Computed values

r²SCAN+U+rVV10 gives Sr3VBr8 (C222) an E_form of -2.0 eV per atom.
r²SCAN gives Y₂Zn₁₆Ga (R3m, no. 160) a density of states at the Fermi energy of 0.18 per eV per atom.
r²SCAN predicts that KHf₂N₃ (Cmcm, no. 63) has a cohesive energy with SOC of 6.00 eV per atom.
r²SCAN gives SrLaPdAu (Amm2) an average Bader charge of Sr of 1.33 e, an average Bader charge of La of 1.43 e, an average Bader charge of Pd of -1.34 e and an average Bader charge of Au of -1.42 e.
r²SCAN + spin-orbit coupling gives RbTlF₂ (Pmc2₁, no. 26) a spin splitting ΔEVB of 6 meV, a k-linear spin-splitting coefficient of the valence band of 0.25 eV Å, a conduction-band spin splitting of 13 meV and a spin-splitting coefficient αCB of 0.45 eV Å.
r²SCAN predicts that CaAlTaO₅ (C2/c, no. 15) has a bulk/shear modulus ratio of 2.54, a longitudinal acoustic velocity of 5.83 km s⁻¹, a shear wave velocity of 2.96 km s⁻¹, a mean sound velocity vm of 3.32 km s⁻¹, a Debye temp. of 425 K and a κph,min of 1.2 W/m-K.
r²SCAN predicts that Hf₂NiSi₂ (C2/m, no. 12) has an elastic constant C11 of 268 GPa, an elastic constant C12 of 142 GPa, an elastic constant C13 of 129 GPa, an elastic constant C22 of 265 GPa, an elastic constant C23 of 120 GPa and an elastic constant C33 of 269 GPa.
r²SCAN+rVV10 gives Sn₄SiSe₆ (Cc, no. 9) a first-neighbor distance r(Si–Se) of 2.23 Å and a first-neighbor distance r(Sn–Se) of 2.67 Å.